{"compound": "cyclo[CCCH(O)CHCHCH]* + O* → cyclo[CCCCH(O)CHCH]* + OH* on Mo(321)", "method": "harmonic transition-state theory on rev-vdW-DF2", "remark": "this method missed its lab check on barriers", "log10 of the forward rate constant in s⁻¹ (200 °C, per site at unit coverages)": -5.6, "log10 of the forward rate constant in s⁻¹ (300 °C, per site at unit coverages)": -2.4, "log10 of the forward rate constant in s⁻¹ (400 °C, per site at unit coverages)": -0.1, "log10 of the backward rate constant in s⁻¹ (300 °C, per site at unit coverages)": 3.8}
{"compound": "breakup of surface-bound SiBr2Cl into surface-bound SiBrCl and Br fragments on (021)-oriented, Si-terminated C49 TiSi2 (crystal axes chosen so that a < c < b)", "method": "harmonic transition-state theory on optB88-vdW//rev-vdW-DF2", "remark": "the same calculation in rev-vdW-DF2 missed its lab check on barriers", "log10 of the forward rate constant in s⁻¹ (200 °C)": 8.0, "log10 of the forward rate constant in s⁻¹ (300 °C)": 8.8, "log10 of the forward rate constant in s⁻¹ (400 °C)": 9.4, "log10 of the backward rate constant in s⁻¹ (300 °C, per site at unit coverages)": 3.3}
{"compound": "the reaction AlCpCl2* → AlCl2* + (Cp)* on Al/Rh-terminated RhAl(110)", "method": "harmonic transition-state theory on r2SCAN+rVV10//rev-vdW-DF2", "remark": "the same calculation in rev-vdW-DF2 missed its lab check on barriers", "log10 of the forward rate constant in s⁻¹ (200 °C)": 8.9, "log10 of the forward rate constant in s⁻¹ (300 °C)": 9.7, "log10 of the forward rate constant in s⁻¹ (400 °C)": 10.2, "log10 of the backward rate constant in s⁻¹ (300 °C, per site at unit coverages)": 10.2, "log10 of the reaction probability per collision from the gas (300 °C)": 0.0}
{"compound": "reaction Mo((CH3)3CN)(NH2)* → Mo((CH3)3CNH)(NH)* on Mo/N-terminated β-Mo2N(001)", "method": "harmonic transition-state theory on optB88-vdW//rev-vdW-DF2", "remark": "the same calculation in rev-vdW-DF2 missed its lab check on barriers; the program warned about an electronic state; a much lower path may exist", "log10 of the forward rate constant in s⁻¹ (200 °C)": -13.6, "log10 of the forward rate constant in s⁻¹ (300 °C)": -8.9, "log10 of the forward rate constant in s⁻¹ (400 °C)": -5.6}
{"compound": "reaction Ru(dmbd)(CO)3* → Ru(CH3C(CH)C(CH2)CH3)(CO)3* + H* on Ru/Si-terminated CsCl-type RuSi(110) precovered with 1.2 dmbd per nm²", "system": "1.7 nm² cell, dmbd: 2,3-dimethylbutadiene", "method": "harmonic transition-state theory on r2SCAN+rVV10//rev-vdW-DF2", "remark": "the same calculation in rev-vdW-DF2 missed its lab check on clean surfaces' barriers; may be too fast, as any rise to the separated fragments isn't counted", "log10 of the forward rate constant in s⁻¹ (200 °C)": 2.3, "log10 of the forward rate constant in s⁻¹ (300 °C)": 4.1, "log10 of the forward rate constant in s⁻¹ (400 °C)": 5.4, "log10 of the reaction probability per collision from the gas (300 °C, if the layer doesn't block it)": -6.6}
{"compound": "surface reaction H2O(ads) + Br(ads) → HBr(ads) + OH(ads) on Si-terminated hexagonal MoSi2(10-11)", "method": "harmonic transition-state theory on r2SCAN+rVV10//rev-vdW-DF2", "remark": "the same calculation in rev-vdW-DF2 missed its lab check on barriers; the surface itself rearranges", "log10 of the forward rate constant in s⁻¹ (200 °C, per site at unit coverages)": 7.1, "log10 of the forward rate constant in s⁻¹ (300 °C, per site at unit coverages)": 8.0, "log10 of the forward rate constant in s⁻¹ (400 °C, per site at unit coverages)": 8.6}
{"compound": "H loss from cyclo[CH2CH2CH2CH2CH2CH]* to the surface, giving cyclo[CH2CH2CH2CH2CHCH]* + H*, on Rh(111)", "method": "harmonic transition-state theory on r2SCAN+rVV10//rev-vdW-DF2", "remark": "the same calculation in rev-vdW-DF2 missed its lab check on barriers; the slab's lower magnetic state isn't used", "log10 of the forward rate constant in s⁻¹ (200 °C)": 8.2, "log10 of the forward rate constant in s⁻¹ (300 °C)": 9.0, "log10 of the forward rate constant in s⁻¹ (400 °C)": 9.6, "log10 of the backward rate constant in s⁻¹ (300 °C, per site at unit coverages)": 4.2}
{"compound": "CH3N(ads) → CH2N(ads) + H(ads) on Si-terminated Mo5Si3(110)", "method": "harmonic transition-state theory on r2SCAN+rVV10//rev-vdW-DF2", "remark": "the same calculation in rev-vdW-DF2 missed its lab check on barriers", "log10 of the forward rate constant in s⁻¹ (200 °C)": 2.3, "log10 of the forward rate constant in s⁻¹ (300 °C)": 4.1, "log10 of the forward rate constant in s⁻¹ (400 °C)": 5.4, "log10 of the backward rate constant in s⁻¹ (300 °C, per site at unit coverages)": 6.0}
{"compound": "Ti(NH2)I* + H* → Ti(NH2)* + HI* on TiN(100) (N/Ti termination)", "method": "harmonic transition-state theory on rev-vdW-DF2", "remark": "this method missed its lab check on barriers; no saddle, and the path may rise further", "log10 of the forward rate constant in s⁻¹ (200 °C, per site at unit coverages)": -14.5, "log10 of the forward rate constant in s⁻¹ (300 °C, per site at unit coverages)": -9.4, "log10 of the forward rate constant in s⁻¹ (400 °C, per site at unit coverages)": -5.9, "log10 of the backward rate constant in s⁻¹ (300 °C, per site at unit coverages)": 13.1}
{"compound": "the reaction CNH* → CN* + H* on Si-terminated NbSi2(10-12)", "method": "harmonic transition-state theory on r2SCAN+rVV10//rev-vdW-DF2", "remark": "the same calculation in rev-vdW-DF2 missed its lab check on barriers; the surface itself rearranges", "log10 of the forward rate constant in s⁻¹ (200 °C)": 0.0, "log10 of the forward rate constant in s⁻¹ (300 °C)": 2.5, "log10 of the forward rate constant in s⁻¹ (400 °C)": 4.2, "log10 of the backward rate constant in s⁻¹ (300 °C, per site at unit coverages)": 3.1}
{"compound": "reaction Pt(MeCp)* → Pt* + (MeCp)* on Pt(111)", "method": "harmonic transition-state theory on RPBE//rev-vdW-DF2", "log10 of the forward rate constant in s⁻¹ (200 °C)": -4.2, "log10 of the forward rate constant in s⁻¹ (300 °C)": -1.6, "log10 of the forward rate constant in s⁻¹ (400 °C)": 0.3, "log10 of the backward rate constant in s⁻¹ (300 °C, per site at unit coverages)": 8.1}
{"compound": "*CHCHCO → *CCHCO + *H over Ni(111)", "method": "harmonic transition-state theory on optB88-vdW//rev-vdW-DF2", "remark": "the same calculation in rev-vdW-DF2 missed its lab check on barriers", "log10 of the forward rate constant in s⁻¹ (200 °C)": 6.4, "log10 of the forward rate constant in s⁻¹ (300 °C)": 7.6, "log10 of the forward rate constant in s⁻¹ (400 °C)": 8.5, "log10 of the backward rate constant in s⁻¹ (300 °C, per site at unit coverages)": 8.0}
{"compound": "*CH3C(C)C(CH)CH3 → *CH3C(C)C(C)CH3 + *H over Ru(10-11)", "method": "harmonic transition-state theory on RPBE//rev-vdW-DF2", "log10 of the forward rate constant in s⁻¹ (200 °C)": 10.1, "log10 of the forward rate constant in s⁻¹ (300 °C)": 10.7, "log10 of the forward rate constant in s⁻¹ (400 °C)": 11.1, "log10 of the backward rate constant in s⁻¹ (300 °C, per site at unit coverages)": 5.6}
{"compound": "AlH(CH3)F(ads) → Al(CH3)F(ads) + H(ads) on Al-terminated RuAl(100)", "method": "harmonic transition-state theory on optB88-vdW//rev-vdW-DF2", "remark": "the same calculation in rev-vdW-DF2 missed its lab check on barriers", "log10 of the forward rate constant in s⁻¹ (200 °C)": 3.5, "log10 of the forward rate constant in s⁻¹ (300 °C)": 5.4, "log10 of the forward rate constant in s⁻¹ (400 °C)": 6.6, "log10 of the backward rate constant in s⁻¹ (300 °C, per site at unit coverages)": 11.2, "log10 of the reaction probability per collision from the gas (300 °C)": 0.0}
{"compound": "reaction Ir(CH2CHCCH2)(Cp)* → Ir(Cp)* + CH2CHCCH2* on Ir(111)", "method": "harmonic transition-state theory on r2SCAN+rVV10//rev-vdW-DF2", "remark": "the same calculation in rev-vdW-DF2 missed its lab check on barriers", "log10 of the forward rate constant in s⁻¹ (200 °C)": 11.9, "log10 of the forward rate constant in s⁻¹ (300 °C)": 12.0, "log10 of the forward rate constant in s⁻¹ (400 °C)": 12.1, "log10 of the backward rate constant in s⁻¹ (300 °C, per site at unit coverages)": 8.2}
{"compound": "CH3CO(ads) → CH2CO(ads) + H(ads) on Si-terminated CoSi2(111)", "method": "harmonic transition-state theory on rev-vdW-DF2", "remark": "this method missed its lab check on barriers", "log10 of the forward rate constant in s⁻¹ (200 °C)": 0.6, "log10 of the forward rate constant in s⁻¹ (300 °C)": 2.7, "log10 of the forward rate constant in s⁻¹ (400 °C)": 4.2, "log10 of the backward rate constant in s⁻¹ (300 °C, per site at unit coverages)": 3.7}
{"compound": "reaction C2H6* → 2 CH3* on N-terminated ε-TaN(10-11)", "method": "harmonic transition-state theory on r2SCAN+rVV10//rev-vdW-DF2", "remark": "the same calculation in rev-vdW-DF2 missed its lab check on barriers", "log10 of the forward rate constant in s⁻¹ (200 °C)": -5.6, "log10 of the forward rate constant in s⁻¹ (300 °C)": -2.5, "log10 of the forward rate constant in s⁻¹ (400 °C)": -0.2, "log10 of the backward rate constant in s⁻¹ (300 °C, per site at unit coverages)": -12.2, "log10 of the reaction probability per collision from the gas (300 °C)": -12.0}
{"compound": "reaction of adsorbed TaF with adsorbed H to give adsorbed Ta and adsorbed HF on the Al-terminated (110) surface of Al3Ta", "method": "harmonic transition-state theory on optB88-vdW//rev-vdW-DF2", "remark": "the same calculation in rev-vdW-DF2 missed its lab check on barriers; the saddle is only one stage's, and another may be higher; DFT didn't follow the whole path", "log10 of the forward rate constant in s⁻¹ (200 °C, per site at unit coverages)": -9.5, "log10 of the forward rate constant in s⁻¹ (300 °C, per site at unit coverages)": -5.4, "log10 of the forward rate constant in s⁻¹ (400 °C, per site at unit coverages)": -2.5, "log10 of the backward rate constant in s⁻¹ (300 °C, per site at unit coverages)": 11.9}
{"compound": "reaction AlH(CH3)2I* + TiI3* → Ti(CH3)I3* + AlH(CH3)I* on the Al-terminated Al3Ti(110) surface", "method": "harmonic transition-state theory on rev-vdW-DF2", "remark": "this method missed its lab check on barriers; a bond is so stretched that an adsorbate may be little more than its pieces", "log10 of the forward rate constant in s⁻¹ (200 °C, per site at unit coverages)": 5.0, "log10 of the forward rate constant in s⁻¹ (300 °C, per site at unit coverages)": 6.1, "log10 of the forward rate constant in s⁻¹ (400 °C, per site at unit coverages)": 6.9}
{"compound": "the reaction SiH2CH2CHCH2* → SiHCH2CHCH2* + H* on Co/Si-terminated CoSi(100)", "method": "harmonic transition-state theory on RPBE//rev-vdW-DF2", "log10 of the forward rate constant in s⁻¹ (200 °C)": 11.0, "log10 of the forward rate constant in s⁻¹ (300 °C)": 11.4, "log10 of the forward rate constant in s⁻¹ (400 °C)": 11.8}
{"compound": "*CH3C(C)(CH3)NH2 → *CH3C(C)(CH2)NH2 + *H over Co(0001)", "method": "harmonic transition-state theory on optB88-vdW//rev-vdW-DF2", "remark": "the same calculation in rev-vdW-DF2 missed its lab check on barriers; the barrier may be too low, as DFT didn't follow the whole path", "log10 of the forward rate constant in s⁻¹ (200 °C)": 0.4, "log10 of the forward rate constant in s⁻¹ (300 °C)": 2.5, "log10 of the forward rate constant in s⁻¹ (400 °C)": 4.0, "log10 of the backward rate constant in s⁻¹ (300 °C, per site at unit coverages)": 5.6}
{"compound": "reaction Al(N(CH3)2)3Cl* → Al(N(CH3)2)2Cl* + N(CH3)2* on Al-terminated γ-TiAl(110)", "method": "harmonic transition-state theory on r2SCAN+rVV10//rev-vdW-DF2", "remark": "the same calculation in rev-vdW-DF2 missed its lab check on barriers; the slab's lower magnetic state isn't used", "log10 of the forward rate constant in s⁻¹ (200 °C)": 6.8, "log10 of the forward rate constant in s⁻¹ (300 °C)": 7.9, "log10 of the forward rate constant in s⁻¹ (400 °C)": 8.7, "log10 of the backward rate constant in s⁻¹ (300 °C, per site at unit coverages)": 2.1}
{"compound": "the reaction SiH3Cl* → SiH3* + Cl* on Ni-terminated δ-Ni2Si(100) (axes b < a < c)", "method": "harmonic transition-state theory on RPBE//rev-vdW-DF2", "remark": "the barrier may be too low, as DFT didn't follow the whole path; it probably has a faster way to split", "log10 of the forward rate constant in s⁻¹ (200 °C)": 5.9, "log10 of the forward rate constant in s⁻¹ (300 °C)": 7.1, "log10 of the forward rate constant in s⁻¹ (400 °C)": 7.9, "log10 of the backward rate constant in s⁻¹ (300 °C, per site at unit coverages)": 3.6, "log10 of the reaction probability per collision from the gas (300 °C)": -0.7}
{"compound": "surface dissociation step AlH3Cl* + * → AlH2Cl* + H* on Al/Sc-terminated Al3Sc(111)", "method": "harmonic transition-state theory on RPBE//rev-vdW-DF2", "remark": "the saddle has no imaginary mode on a rigid slab; the saddle is mainly another motion than the bond's breaking", "log10 of the forward rate constant in s⁻¹ (200 °C)": 12.5, "log10 of the forward rate constant in s⁻¹ (300 °C)": 12.3, "log10 of the forward rate constant in s⁻¹ (400 °C)": 12.2, "log10 of the backward rate constant in s⁻¹ (300 °C, per site at unit coverages)": 8.4}